According to DFT-r2SCAN, a Si dangling bond (backed by three C) with added H near the interface of SiO2 on 4H-SiC(1-100) (0.3 Å into the 4H-SiC from interface 1) (remark: one site in one model; shallow levels aren't counted; a lower structure may be missing) has a charge state stable throughout the bandgap of 4H-SiC of 0.00 e.